Computed values

Calculations on the W interstitial (W_i) in AlSb with HSE06 (remark: a lower state may be missing; spin-orbit coupling matters here, and is left out; less sure for a partly filled d or f shell; a charge may not be stable; this method missed its lab check) yield a transition level above valence band (+2/+1) of 0.16 eV and a transition level below conduction band (+2/+1) of 1.60 eV. With B3LYP-D4/C-PCM, we obtain for the third transition state in the aqueous oxidation of the Ge-Te bond of GeH2(OH)-TeGeH3 (a cluster model of GeTe) by H2O2 (3 further explicit waters, etchant at 1 mol/L, multistep oxidation; at this point: Te-O forms and 2 H transfers) a Ge-Te distance (bond to the leaving group) of 2.676 Å and a magnitude of the imaginary frequency of 183 cm-1. Calculations on an In atom (with a share of the trapped electrons; neighbours O at 2.12, 2.15, 2.30 and 2.31 Å; nearest metal Zn at 2.66 Å; 1.88 Å from the defect) at an O vacancy holding one H (charge -1; as H on metal; the missing O was bonded to 2 In, 1 Ga and 1 Zn; nearest metals In at 1.9 Å, Ga at 1.9 Å, Zn at 2.0 Å, In at 2.7 Å and Ga at 3.6 Å) in amorphous phase of InGaZnO4 (270 K/ps quench) with LAK ΔSCF on r2SCAN geometries (remark: not checked against measurements; a learned potential made the glass; it may ionize in a larger cell; metals trap two of the electrons, and in HSE06 such forms are almost never as stable as charge +1; without the cell's charged background, about 0.2 eV higher per unit of positive charge) yield a core-level In 3d binding-energy shift (relative to its element's mean in the defect-free film) of -0.76 eV. Calculations on the etch step (*Si)3Si(CH3) + HF(g) → (*Si)3SiF + CH4(g) (HF replacing CH3) on CH3-terminated Si(111) (one CH3 per top-layer Si) (periodic slab with a lateral area of 1.15 nm²) with HSE06-D3(BJ)//r2SCAN+rVV10 with a CCSD(T) cluster correction (remark: not checked against measurements) yield an adsorption energy before reaction (negative if bound) of -0.11 eV, a reaction energy (from the separated reactants to the separated products) of -1.34 eV, a reaction energy (from the separated reactants to the adsorbed products, before desorption) of -1.46 eV and a desorption energy of the gaseous product of 0.12 eV.